Calculated properties

compound & system & method & remark & ΔG at 25 °C from the lower to the upper of the two points defining the ωB97M-V barrier [kJ mol⁻¹] \\
\hline
aqueous cleavage of the Si-O bond of Si(C2H5)(OH)2-OSiH3 (a cluster model of a low-k film or a silane's monolayer) by H3PO4 & microsolvated by 3 extra waters, 1 mol/L etchant, associative route & B3LYP-D4/C-PCM & this method missed its lab check & 80.4 \\
the aqueous cleavage of the Si-C bond of Si(OH)3-CH3 (a cluster model of a low-k organosilicate) by NH2O⁻ & 3 further explicit waters, etchant at 1 mol/L, associative path & B3LYP-D4/C-PCM & this method missed its lab check; B3LYP-D4 and ωB97M-V disagree, so the saddle may be misplaced & 170.6 \\
aqueous cleavage of the Si-O bond of SiF-O at a corner of the cage Si4O6, whose other corners bear H (a cluster model of SiO2) by F⁻ & microsolvated by 3 extra waters, 1 mol/L etchant, associative route & B3LYP-D4/C-PCM & this method missed its lab check; rough, as its top isn't a saddle & 31.8 \\
the aqueous cleavage of the Si-O bond of SiF3-OSi(OH)3 (a cluster model of SiO2) by water (helped by F⁻) & 3 further explicit waters, etchant at 1 mol/L, associative path & B3LYP-D4/C-PCM & this method missed its lab check & 58.8 \\
aqueous etch step in which H2O, aided by the H2PO4⁻ ion, breaks the Si-O bond of the SiO2 model cluster Si(OSiH3)2(OH)-OSiH3 & microsolvated by 3 extra waters, 1 mol/L etchant, associative route & B3LYP-D4/C-PCM & this method missed its lab check & 57.0 \\
Si–N bond-breaking reaction between HF2⁻ and a cluster mimicking silicon nitride (Si(NH2)2F-NHSiH3) under aqueous conditions & no further explicit waters, etchant at 1 mol/L, associative path & B3LYP-D4/C-PCM & this method missed its lab check; probably overstates the barrier, as another protonated group would leave first; with so few waters the separated reactants lie too high, so the etchant seems too reactive; ωB97M-V's Si-N barriers are far below those from measured etch rates & 61.8 \\
the aqueous cleavage of the Si-N bond of SiH(NH2)2-NHSiH3 (a cluster model of hydrogen-rich nitride or polysilazane) by water & 3 further explicit waters, in pure water, associative path & B3LYP-D4/C-PCM & this method missed its lab check; ωB97M-V's Si-N barriers are far below those from measured etch rates & 69.8 \\
Si–H bond-breaking reaction of silicon with HCl in aqueous media (cluster model: SiH(SiH3)2–H) & direct mechanism with no adduct intermediate, 3 additional explicit waters, preformed etchant complex at 1 mol/L & B3LYP-D4/C-PCM & this method missed its lab check & 112.4 \\